Calculations on tetragonal potassium gallium disulfide (I4/mcm) with r2SCAN meta-GGA (remark: doubtful) yield an electron effective mass of 0.44 m_e.
With rVV10, we obtain for AsS5F (P1) a lattice constant a of 4.489 Å, a lattice constant b of 4.538 Å, a lattice constant c of 8.369 Å, a density of 2.598 g/cm³, a mean distance to the nearest neighbour of 2.017 Å and a mean distance from S to its nearest neighbour of 2.090 Å.